First-principles data

compound  space group  system  theory  remark  total magnetic moment per cell [Bohr magnetons]  largest local magnetic moment (spin contribution) [Bohr magnetons]
α-mercury(II) sulfide  -  Ir dopant on a Hg site, 1 in 12  rVV10  -  1  0.416
monoclinic SrMn₂F₆  C2/m  Zn dopant on a Mn site, 1 in 8  r²SCAN  not the ground state  35  4.373
monoclinic WAlO₄  C2/m  Au dopant on a W site, 1 in 6  optB88-vdW  -  1  0.479
HfSiO4  I41/amd  Na substituting for Hf, 16.7% Na  TASK  -  3.026  0.461
ScInGaN3  P-3m1  Ti substituting for Sc, 1 in 8  LDA  doubtful  0.013  0.008
tetragonal Ni₈Al  I4/mmm  neutral missing Ni atom (next to 2 Al and 10 Ni), 27-atom cell  HSE  -  16.58  0.960
zinc-blende aluminum monophosphide  -  Te dopant on an Al site, 6.25% Te  mTASK  doubtful: the moment doesn't fit the electron count, so bands are partly filled on this k-mesh  0.766  0.186
GdTaO4  P2/c  La substituting for Gd, 1 in 4  mTASK  -  21  6.775
ilmenite-type nickel titanium trioxide  -  Ru dopant on a Ni site, 1 in 8  r²SCAN  not the ground state  14  1.655
monoclinic SrBi₂O₄  C2/m  Pd dopant on a Bi site (site 2 of 2), 12.5% Pd  rVV10  -  1  0.371
ferropseudobrookite (ferrous dititanate)  -  neutral missing O atom (next to 2 Fe and 2 Ti), 48-atom cell  r²SCAN  -  22  3.550
rhombohedral Ga₅Al₂P₇  R3m  neutral interstitial Li atom, 42-atom cell  BEEF-vdW  doubtful  0.005  0.000
cubic Li₉NS₃  Pm3̄m  neutral N-on-S antisite defect, 52-atom cell  r2SCAN+D4  -  1  0.689
chalcopyrite zinc tin diarsenide  I4̄2d  Co dopant on a Sn site, 1 in 10  GGA-PBEsol  -  1  0.754
In5Ga2P3As4  Cm  neutral As vacancy (site 2 of 4), 42-atom cell  HSE  doubtful  0.500  0.089
trigonal RbScGeBr₆  P312  Ti dopant on a Sc site, 1 in 6  r2SCAN+D3(BJ)  -  1  0.923